Calculated properties

QSGW run on β-MgCl2 [P-3m1] finished: Eg^dir (QSGW) = 9.67 eV; vs lab value: MgCl2 (R-3m): band gap = 9.2 eV
r2SCAN+rVV10 run on Cs2TiS4 [C222_1, #20] finished: enthalpy of formation = -1.40 eV/atom
r2SCAN+rVV10 run on PbPd2O6 [P-31m, #162] finished: crystallographic density Dx = 7.64 g cm⁻³, E_compound − E_competing phases = 83 meV atom⁻¹, energy of cohesion = 3.83 eV/atom
HSE06 run on Cs6AuO2I [P-6m2, #187] finished: calculated minimum direct band gap = 2.64 eV
HSE06 run on LuBiF6 [P312, #149] finished: calculated band gap = 6.55 eV
r2SCAN+rVV10 run on Tl2PtS2 [P31m] finished: atomic volume = 24.1 Å³ per atom
r2SCAN+U run on KPdMoF6 [P4/nmm, #129] finished: net magnetization = 0.00 Bohr magnetons per atom
PBEsol run on Li4Ca3Si2N6 [P-1, #2] finished: atomic volume = 11.0 Å³ per atom